DFT results

formula	space group	functional	energy separation between the two highest valence bands [eV]
LiAgHgI4	I-4	r²SCAN+rVV10	0.00